Task: estimate the r2SCAN+rVV10 result for a neutral Te atom on Si's site in biaxially strained H-covered Si(001)-(2×1), ε = −3.0% (2.22 nm² cell) (remark: this method missed its lab check).
Answer: E_seg(L9→L1), that site's H going to ½ H2(g), negative if favourable -1.67 eV